{"formula": "interstitial O near the interface of SiO2 on Si3N4", "case": "2.9 Å into the amorphous Si3N4 from interface 1, bonded to 2 Si at charge +1, bonded to 2 Si at charge -2", "xc": "HSE06 hybrid DFT", "remark": "one site in one model", "M_tot (spin) for charge state -1 [μB]": 1, "shortest bond length of the O atom, to Si, charge state -1 [Å]": 1.616, "partial charge of the oxygen atom from intrinsic atomic orbitals, charge state -1 [e]": -0.91, "largest Hirshfeld-projected spin on any one atom, an Si atom, charge state -1 [μB]": 0.25}
{"formula": "cleavage of oxygen from surface-bound CO2, with CO and O both staying adsorbed, on NiSi2(111) terminated by silicon", "xc": "harmonic transition-state theory on rev-vdW-DF2", "remark": "this method missed its lab check on barriers", "base-10 logarithm of the forward reaction rate constant in s⁻¹ at 200 °C": 7.3, "base-10 logarithm of the forward reaction rate constant in s⁻¹ at 300 °C": 8.6, "base-10 logarithm of the forward reaction rate constant in s⁻¹ at 400 °C": 9.5, "300 °C reverse rate constant per site at unit coverages, log10(k/s⁻¹)": 12.1, "log10 of the probability of reaction per surface impingement from the gas at 300 °C": -6.0}
{"formula": "clean (-111) surface of monoclinic HfO2", "case": "ordered monolayer of the thiol C6H5F9S (R-SH → RS* + H*, R = 1H,1H,2H,2H-perfluorohexyl, H* on a surface anion)", "xc": "BEEF-vdW on rev-vdW-DF2 geometries", "remark": "this kind of calculation missed its lab check; at one density or more, protons moved, so the layer isn't quite the equation's product", "molecular surface concentration (2.29 or 3.44, whichever has the lower energy per molecule) [molecules/nm²]": 2.29}
{"formula": "zincblende gallium antimonide", "sg": "F-43m", "case": "point defect As(i)", "xc": "DD-RSH-CAM", "remark": "an unsure finite-size correction; a lower state may be missing; a charge may not be stable; this method missed its lab check on levels", "PL band width W(300 K) for electron capture by the 0 state [eV]": 0.21}
{"formula": "Ga-Zn-O in the amorphous phase (Ga:Zn at. ratio 2:1)", "case": "O vacancy holding two H (charge +1; as two H on metals; the missing O was bonded to 2 Ga and 1 Zn; nearest metals Zn at 1.8 Å, Ga at 1.9 Å, Ga at 2.2 Å, Ga at 3.0 Å and Ga at 3.3 Å)", "xc": "LAK on r²SCAN geometries", "remark": "not checked against measurements; a learned potential made the glass; the structure isn't a minimum in HSE06; this form is never the stable one in HSE06", "standard deviation of the full EPR spectrum due to In, Ga and H hyperfine splittings [mT]": 15.2, "rms width of the whole ESR spectrum from In, Ga and H hyperfine coupling with the dominant nucleus omitted [mT]": 9.0, "spin-density participation ratio normalised to a cell of about 170 atoms": 0.051}
{"formula": "amorphous SiO2 of low density", "case": "one CO2 molecule", "xc": "transition-state theory on rev-vdW-DF2 on r²SCAN+rVV10 geometries", "remark": "not checked against measurements; the glass is a bond-switching model; uncertain by an order of magnitude or more; a real film may be far more permeable; in some cells what the saddle joins is unconfirmed, or a lower path may be missing, or the top is approximate, as no saddle converged, or one of the path's saddles is unconfirmed, so the barrier may be too low", "log10 of the permeability coefficient in mol/(m·s·Pa) at infinite dilution and 200 °C, median over 5 simulation cells": -13.7, "log10 of the permeability coefficient in mol/(m·s·Pa) at infinite dilution and 400 °C, median over 5 simulation cells": -14.0, "log10 of the permeability coefficient in mol/(m·s·Pa) at infinite dilution and 900 °C, median over 5 simulation cells": -14.2}
{"formula": "amorphous indium gallium zinc oxide with an atomic ratio of In:Ga:Zn = 2:1:1", "case": "O atom (bonded to 2 In and 1 Zn; 3.20 Å from the defect) at an O vacancy (charge +2; the missing O was bonded to 2 In, 1 Ga and 1 Zn; nearest metals In at 2.1 Å, Zn at 2.4 Å, Ga at 2.4 Å, In at 2.7 Å and In at 3.5 Å)", "xc": "r2SCAN meta-GGA", "remark": "such values missed their lab check; a learned potential made the glass; the structure isn't a minimum in HSE06", "C_Q (e²qQ/h) of ¹⁷O [MHz]": 6.40, "η_Q": 0.36}
{"formula": "flake-C10 adsorbed on Ru(0001)", "case": "flake-C10: two fused rings of six bare carbon atoms", "xc": "optB88-vdW//rev-vdW-DF2", "remark": "the same calculation in rev-vdW-DF2 missed its lab check", "ΔE_form (ref. CH4(g) and H2(g)) [eV]": 16.66}
{"formula": "clean (110)-oriented RuAl surface", "case": "F atom (in F3Si; bonded to Si; one of 2 alike) of reacted SiF4 (split into F3Si (on Ru) and F (on Al and Ru)), adsorption density 1.00 nm⁻²", "xc": "r²SCAN ΔSCF on r²SCAN+rVV10 geometries", "remark": "not checked against measurements; other products may be lower", "F 1s core-electron binding energy shift (ΔCEBE) relative to F bound to Si in an isolated SiF4 molecule once the adsorbate-free substrate's work function is added [eV]": -4.60, "F 1s XPS shift due to initial-state effects, relative to Si-bound F in SiF4 vapor, after adding the work function of the surface without adsorbate [eV]": -1.80, "F 1s final-state shift (screening part only) vs. Si-bonded F in SiF4(g), after adding the adsorbate-free surface work function [eV]": -2.80}
{"formula": "β-Si3N4(0001) with 6.0 NH2 and 6.0 NH per nm²", "case": "band of the antisymmetric N-C stretch of CH3 bonded to N (mixed with the skeletal bend at Si bonded to C and three N; 2 modes per cell) at the reacting site after the step N-H* + SiMe2(NMe2)2 → N-SiMe(NMe2)2* + CH4, 1.5 nm² cell", "xc": "r²SCAN+rVV10", "remark": "such values missed their lab check in r2SCAN+rVV10; the product may have lower forms", "harmonic vibrational frequency (intensity-weighted average) [cm-1]": 1191, "harmonic frequency of the deuterated isotopologue (D replacing H) [cm-1]": 1180}
{"formula": "thermal ALD of CoSi2 on Si-terminated CoSi2(111) from CoCp(CO)2, then SiCl4, then H2", "case": "doses: 10 Pa for 2 s then 100 Pa for 10 s then 100 Pa for 10 s, with 5 s purges", "xc": "a mean-field microkinetic model on rev-vdW-DF2 (worse than guessing on published processes)", "remark": "this model missed its lab check; growth from the precursor alone may be false; the model has no sink for the precursor's carbon, so any that stays limits growth; no growth of CoSi2, with solid C favoured; that may be false, as this functional puts deposition too far uphill; not yet steady", "net number of Co atoms deposited per unit area per cycle at 300 °C [atoms/nm²]": 0.054, "net number of Si atoms deposited per unit area per cycle at 300 °C [atoms/nm²]": 0.00}
{"formula": "phosphosilicate glass with one P to eight Si (modelled as Si32P4O74)", "case": "reaction Si-O + HCl → Si-Cl + H-O of one molecule with one Si-O bond, at one 1.62 Å bond picked as typical, with the attacked Si bonded to 4 O, and the leaving O to 2 Si at an angle of 141° to the bond", "xc": "r²SCAN+rVV10", "remark": "not checked against measurements; the glass is a bond-switching model", "ΔE(free molecule + empty glass → pre-reaction complex) [eV]": 0.09}